With HSE06, we obtain for tetragonal Cd1 Pb2 Te3 in I4/mmm, no. 139 an elastic constant C33 of 106.0 GPa, an elastic constant C44 of 14.14 GPa, a Poisson's ratio (Hill average) of 0.265, a longitudinal speed of sound in a polycrystal of 3.068 km/s, a transverse speed of sound in a polycrystal of 1.734 km/s and an elastic Debye temperature of 179.8 K.